First-principles data

* SrTeSe2 in Cmc21: r2SCAN + spin-orbit coupling spin splitting of the valence band 21 meV, SOC-induced conduction-band spin splitting 100 meV
* CaLa5Zn6 in Cmmm: r²SCAN mean atomic volume 26.2 A^3/atom
* SmZnSn in P63/mmc: r²SCAN ⟨q_Bader⟩(Sm) 1.46 e, ⟨q_Bader⟩(Zn) -0.38 e, ⟨q_Bader⟩(Sn) -1.08 e
* TlInS in P21/m: r2SCAN+rVV10 ε_2 at 3 eV excluding the intraband (Drude) term 13, ε_2 at 5 eV excluding the intraband (Drude) term 7.0
* VMoNiIr in Pmmm: r²SCAN elastic stiffness constant C44 161 GPa, elastic stiffness constant C55 176 GPa, elastic stiffness constant C66 207 GPa
* Sn2AsTe in R-3m: r2SCAN+rVV10 ε_2 at 3 eV excluding the intraband (Drude) term 14, ε_2 at 5 eV excluding the intraband (Drude) term 2.9
* Pd12Au6Sn in R-3: r²SCAN ⟨q_Bader⟩(Pd) -0.03 e, ⟨q_Bader⟩(Au) -0.11 e, ⟨q_Bader⟩(Sn) 0.95 e
* AuSbBr4 in C2/c: r2SCAN+rVV10 theoretical band-gap energy 2.36 eV